MgScNb2N5 [P2/m] by r2SCAN → average volume per atom 13 Å^3/atom
Ti3Ta2N4 [P-3m1] by r2SCAN → modulus of elasticity in shear 153.1 GPa, E-modulus 392 GPa